DFT results

Task: estimate the mBEEF result for the (110) face of PbS2 (Pa-3, cubic) (thickness t = 9.7 Å).
Answer: ionisation energy 4.94 eV